r2SCAN+rVV10 gives the reaction O-Zr(NEtMe)3* + NH2 → O-Zr(NEtMe)2(NMeCHMe)* + NH3 (hydrogen abstraction by a radical; following O-H* + Zr(NEtMe)4 → O-Zr(NEtMe)3* + HNEtMe; the grafted Zr is bonded to one O and one OH of the surface) on α-cristobalite SiO2(101) with 4.9 single silanols per nm² (1.63 nm² cell) (remark: no other adsorption site was searched) a ΔE_ZPE for reactant adsorption before reaction of 0.05 eV.